First-principles data

Calculations on a free-standing 2.98 nm thick (001) film of orthorhombic titanium disilicide (space group Fddd) (14-atomic-layer slab with an ordered overlayer of 5.1 N atoms per nm² adsorbed on its upper surface, axes chosen so that a < b < c) with r²SCAN (remark: magnetic here, unlike the bulk, perhaps spuriously) yield an adsorption height of N relative to the highest film atom of 0.82 Å and a d_min(N_ads–Si) of 1.74 Å.